Formula  Space group  System  Functional  Energy of formation [eV]
Li2SrSiO4  I-42m  neutral O interstitial, 32-atom cell, from the pure elements  MACE-MPA-0+D3(BJ) (machine-learned potential)  1.56
Ti2Ni2Cu2InAl  P-4m2  neutral Ti vacancy (8-fold site), 32-atom cell, from the pure elements  r2SCAN+rVV10  2.02
Mg2ZrTiN4  P2/m  neutral Zr vacancy, 48-atom cell, from the pure elements  PET-OMat-S (machine-learned potential)  10.16
GaCsSe$_{2}$  C2  V$_{\mathrm{Cs}}^{0}$, 32-atom cell, from the pure elements  r2SCAN  3.94